Simulation summary

compound  symmetry  case  theory  remark  theoretical band gap [eV]  lab value
cubic TiRuRhTl  F4̄3m  -  MS1  -  0.00  -
InGa3BSb5  R3m  -  DFT-HSE06  -  0.00  -
rhombohedral MnAl₂HfO₆  R3  -  evGW0@r²SCAN  not the ground state  5.41  -
hexagonal Mg₂Y₂O₅  P6₃/mmc  lattice parameters set to Mg₂Sc₂O₅ values  DFT-PBEsol  -  2.98  -
trigonal HfZrTiSe₆  P312  +1.5% (0001) biaxial strain  HSE06+D3  -  0.91  -
Sr3Cr2C8  R-3m  -  DFT-PBEsol  -  0.00  -
CaAl2Te4  I422  +2% biaxial strain in the (110) plane  DFT-HSE06  -  2.05  -
orthorhombic WAu₃  Pmmn  uniaxial strain ∥ [010]: -0.75%  BLYP  -  0.00  -
cubic Tl₂RbAsF₆  Fm3̄m  -  HSEsol  -  3.50  -
V12Cr2SiGe  Fm-3  -  vdW-DF2  -  0.00  -
rhombohedral Hf₂In₂C  R3̄m  -  DFT (LDA)  -  0.00  -
tetragonal CsK₂InBr₄  I4/mmm  -  DFT-HSE06  -  3.42  -
tetragonal Li₂TlAsS₄  I4̄2m  +1% (100) biaxial strain  DFT-HSE06  -  2.36  -
orthorhombic carbon dioxide (CO₂)  Pbcn  -  DFT (LDA)  -  6.55  -
LiMnZrS4  Imma  -  DFT-r2SCAN  -  0.00  -
trigonal Ru₂IrO₆  P3̄m1  -1.6% (0001) biaxial strain  PBEsol+DMFT  -  0.00  -
tetragonal SrRhIrGe₂  I4̄m2  +0.5% (110) biaxial strain  N12  -  0.00  -
orthorhombic Pd₂Bi  Cmc2₁  -  DFT-HSE06  -  0.00  Pd2Bi (B8_1, P63/mmc): band gap 0 eV (a metal, no gap)
Na2BePbP2  P3m1  -3% biaxial strain in the (0001) plane, other dimensions held  AK13  -  0.99  -
tetragonal Mg₂PdAl  P4/mmm  uniaxial strain ∥ [100]: -2.4%  LAK  -  0.00  -
hexagonal PtSSe  P6₃mc  lattice parameters set to HfSSe values  DFT-HSE06  -  1.54  -
monoclinic C₁₁H₇N  P2₁  +2.25% (001) biaxial strain, out-of-plane dimension fixed  rVV10  -  2.54  -
nitronium nitrate (N2O5)  P63/mmc  -  HSE06+D3  -  2.94  -
triclinic MgCd₃ZnS₃Se₂  P1  P1-type order, 45% pairs of dissimilar atoms  HISS  -  2.63  -